First-principles data

Compound  Space group  Case  Theory  E_form [eV]
Mg₂ZrO₄  #227  Mg(Zr)[0], 28-atom supercell, referenced to the pure elements  MACE-MPA-0 (machine-learned potential)  5.8
Ge₁₁Si  #146  Siᵢ[0], 48-atom cell, Si-rich growth conditions  DFT (PBEsol)  3.0